First-principles data

Q: What does DFT-LDA give for La2PdCu3Al4 (space group P-4m2)?
A: The density of states within about 0.4 eV of the Fermi level is 0.678 states/eV per atom.

Q: What does DFT (PBEsol) give for the (100) face of YTe₂ (space group P4/nmm) (t_film = 6.6 Å)?
A: The density of states within about 0.2 eV of the Fermi level is 0.623 states/eV per atom.

Task: estimate the BEEF-vdW result for TaCoTe2 (space group P21/c).
Answer: calculated band gap 0.00 eV

Task: estimate the MACE-MPA-0 (machine-learned potential) result for the (112̄0) face of LaFeSi₂ (space group R3̄m) (t_film = 3.9 Å).
Answer: surface energy 1.31 J/m²

Task: estimate the DFT (PBEsol) result for PdAu₆In₂ (space group C2/m).
Answer: density of states within about 0.2 eV of the Fermi level 0.288 states/eV per atom

Task: estimate the r²SCAN+D3(BJ) result for ordered Al₀.₅In₀.₅N (space group Cmmm).
Answer: calculated band gap 1.89 eV
Experimentally, Al0.5In0.5N (alloy, wurtzite, P63mc) has an optical gap of 2.56 eV (film, sputtered on sapphire, degenerate n-type 10^20-10^21 cm-3, Burstein-Moss shifted).

Q: What does HSE06 hybrid DFT give for a S substitutional on F in BaSrAg₂Te₂F₂ (space group P4mm) (site fraction 1/8)?
A: The calculated widest gap near the Fermi level is 2.080 eV and the calculated gap between filled and empty levels is 0.000 eV.

Task: estimate the DFT-LDA result for the (100) face of La₄Ag₃Sn (space group I4/mmm) (t_film = 5.4 Å).
Answer: work function 3.13 eV